Calculations on an O atom (bonded to 2 Al at 1.77 Å and 1 Ga at 2.01 Å; 2.3 Å from the defect's centre; 0.9 Å into the amorphous Al2O3 from the interface at the Ga face (0001) of Al0.25Ga0.75N) at interstitial H (charge -1; 0.3 Å into the amorphous Al2O3 from the interface at the Ga face (0001) of Al0.25Ga0.75N) in a stack of Al2O3 layer on the (0001) surface of Al0.25Ga0.75N with HSE06 ΔSCF (remark: atoms' shifts narrowly missed their lab check; one small model of the interface; the glass has partly ordered) yield an O 1s chemical shift relative to the same atom in the absence of the defect of -1.08 eV.
Calculations on an O atom (of a hydroxyl; neighbours Ga at 1.85 Å (which has 4 O), In at 2.12 Å (6 O); H at 1.019 Å; 1.02 Å from the defect) at interstitial H (charge +1; as a hydroxyl; nearest metals Ga at 2.4 Å, Ga at 2.5 Å, In at 2.5 Å, Ga at 2.7 Å and Ga at 3.3 Å) in a-InGaO (In:Ga = 1:5) with LAK ΔSCF on r2SCAN geometries (remark: a learned potential made the glass; without the cell's charged background, about 0.2 eV higher per unit of positive charge) yield an O 1s chemical shift in binding energy, referenced to the average of all O sites in the defect-free film of 0.81 eV.
Calculations on Be on Ga's site next to Ge on Ga's site in β-Ga2O3 (space group C2/m) (charge 0, on the Ga site with 4 O at 1.84 to 1.87 Å, atom: O with 1 Be at 1.73 Å, 1 Ge at 1.76 Å and 1 Ga at 2.00 Å, 1.7 Å from the defect) with PBEsol ΔSCF on r2SCAN geometries (remark: such values missed their lab check) yield an O 1s binding energy shift with respect to the corresponding site in the pristine bulk of 0.24 eV and an O 1s core-level binding energy shift relative to the average over O sites in the perfect crystal of 0.35 eV.
With PBEsol ΔSCF on HSE06 geometries, we obtain for an O atom (bonded to 4 Zr at 2.19 to 2.36 Å; 4.5 Å from the defect's centre; 5.4 Å into the amorphous ZrO2 from the other interface) at an O vacancy (charge +2; 5.6 Å into the amorphous ZrO2 from the interface) in a stack of amorphous Al2O3 capped with amorphous ZrO2 (remark: atoms' shifts narrowly missed their lab check; one small model of the interface; includes a wider rearrangement of the stack) an O 1s chemical shift relative to the same atom in the absence of the defect of 0.28 eV, an initial-state O 1s binding energy shift relative to the same atom in the defect-free structure of 0.23 eV and a final-state component of the O 1s CLS vs. the same atom in the defect-free cell of 0.05 eV.
With r2SCAN ΔSCF on HSE06 geometries, we obtain for an O atom (bonded to 2 Hf at 1.94 to 1.98 Å with an angle of 165°; 3.3 Å from the defect's centre; 2.3 Å into the amorphous HfO2 from the interface) at a Ge dangling bond (backed by two Ge and one O) with added F (charge 0; 0.2 Å into the amorphous HfO2 from the interface) in a stack of HfO2/Ge(001) stack (remark: atoms' shifts narrowly missed their lab check; one small model of the interface) an O 1s CLS vs. mean BE inside defect-free a-HfO2 of -0.90 eV.
Calculations on an O atom (bonded to 1 Si at 1.62 Å and 1 Hf at 2.06 Å with an angle of 137°; 2.1 Å from the defect's centre; 0.3 Å into the amorphous HfO2 from the SiO2/HfO2 interface nearest the channel's upper face) at an O vacancy (charge +2; 0.9 Å into the amorphous HfO2 from the SiO2/HfO2 interface nearest the channel's upper face) in a stack of HfO2 on Si(110) with an interfacial SiO2 layer with PBEsol ΔSCF on HSE06 geometries (remark: atoms' shifts narrowly missed their lab check; one small model of the interface; includes a wider rearrangement of the stack; a final state kept from drawing electrons into an empty level; includes this model's interface dipole) yield a ΔE_B(O 1s) relative to the average inside the defect-free amorphous SiO2 on the upper channel surface of -0.80 eV, an initial-state component of the O 1s BE shift with respect to the mean line in the undefected amorphous SiO2 on the channel's upper face of -0.18 eV and a final-state (screening) part of the O 1s shift relative to the mean line inside the amorphous SiO2 on the channel's upper face without the defect of -0.62 eV.
Calculations on an O atom (bonded to 2 Si at 1.63 Å with an angle of 167°; 4.5 Å from the defect's centre; 0.1 Å into the Si from the Si/SiO2 interface at the channel's lower face) at an O vacancy (charge 0; 1.7 Å into the amorphous SiO2 from the SiO2/Hf0.5Zr0.5O2 interface nearest the channel's lower face) in a stack of Hf0.5Zr0.5O2 on Si(001) with an interfacial SiO2 layer with HSE06 ΔSCF (remark: atoms' shifts narrowly missed their lab check; one small model of the interface; includes this model's interface dipole) yield a ΔE_B(O 1s) relative to the average inside the defect-free amorphous SiO2 on the upper channel surface of -1.02 eV.
Calculations on a surface O atom (bonded to 4 La; 1.0 Å below the adsorbate-free surface's top heavy atom) beside reacted acetylacetone (enol) (split into C5H7O2 (on La) and H (on O)) on unfunctionalized (0001) face of hexagonal La2O3 (coverage 0.83 per nm²) with r2SCAN ΔSCF on r2SCAN+rVV10 geometries (remark: its lab check passed, but had no case like this; the substrate's O line converged slowly; other products may be lower; a little less sure, as it converged slowly) yield a ΔBE(O 1s) vs. the substrate peak of -0.14 eV and a core-hole screening contribution to the O 1s BE shift relative to the substrate signal of 0.13 eV.
Calculations on an O atom (bonded to 1 B at 1.36 Å and 1 Si at 1.63 Å with an angle of 141°; bonded to the added B; 1.7 Å into the amorphous SiO2 from the interface) at a Si dangling bond (backed by two O and one Si) with B in place of the Si (charge 0; 1.1 Å into the amorphous SiO2 from the interface) in a stack of SiO2-capped Si0.75Ge0.25(110) pseudomorphically strained to silicon with PBEsol ΔSCF on HSE06 geometries (remark: atoms' shifts narrowly missed their lab check; one small model of the interface) yield an O 1s chemical shift relative to the same atom in the absence of the defect of 0.36 eV, an initial-state O 1s binding energy shift relative to the same atom in the defect-free structure of 0.41 eV and a final-state component of the O 1s CLS vs. the same atom in the defect-free cell of -0.05 eV.
Calculations on an O atom (bonded to 1 H at 0.98 Å, 1 Zn at 1.95 Å and 1 Hf at 2.15 Å; bonded to the added H; 0.2 Å into the amorphous HfO2 from the interface) at an O vacancy with added H (charge +3; 1.0 Å into the amorphous HfO2 from the interface) in a stack of amorphous InGaZn4O7 capped with amorphous HfO2 with PBEsol ΔSCF on HSE06 geometries (remark: atoms' shifts narrowly missed their lab check; one small model of the interface; includes a wider rearrangement of the stack; atoms move off their sites; the passivant doesn't stay bonded at the defect) yield an O 1s chemical shift relative to the same atom in the absence of the defect of 2.08 eV, an initial-state O 1s binding energy shift relative to the same atom in the defect-free structure of 1.37 eV and a final-state component of the O 1s CLS vs. the same atom in the defect-free cell of 0.71 eV.
Calculations on an O atom (bonded to 3 Zn at 1.96 to 2.04 Å and 1 In at 2.14 Å; 2.9 Å from the defect's centre; 2.8 Å into the amorphous InGaZn4O7 from the interface) at an O vacancy with added N (charge 0; spin moment 1 μB; 2.2 Å into the amorphous InGaZn4O7 from the interface) in a stack of amorphous Al2O3 on amorphous InGaZn4O7 with r2SCAN ΔSCF on HSE06 geometries (remark: atoms' shifts narrowly missed their lab check; one small model of the interface; the mean of any spin-split line) yield an O 1s chemical shift relative to the same atom in the absence of the defect of -0.04 eV.
Calculations on an O atom (neighbours Ga at 1.89 Å (which has 5 O), Ga at 1.90 Å (4 O), Zn at 2.02 Å (4 O), Zn at 2.09 Å (4 O); 3.89 Å from the defect) at an O vacancy (charge +2; the missing O was bonded to 2 Ga and 2 Zn; nearest metals Ga at 2.1 Å, Ga at 2.3 Å, Zn at 2.4 Å, Zn at 2.7 Å and Ga at 3.6 Å) in a-GaZnO (Ga:Zn = 2:1) with r2SCAN ΔSCF (remark: not checked against measurements; a learned potential made the glass; without the cell's charged background, about 0.2 eV higher per unit of positive charge) yield an O 1s chemical shift in binding energy, referenced to the average of all O sites in the defect-free film of 0.12 eV.